Computed values

HgCu2SiSSe3 (010) (#8), slab thickness = 12.0 Å / DFT (r2SCAN) / E_surf 0.46 J/m^2
CoNiCu3 (R3m), (11-20) surface, 7.4 Å film / HISS (remark: doubtful: it includes the strain energy of another functional's geometry) / E_surf 1.28 J/m^2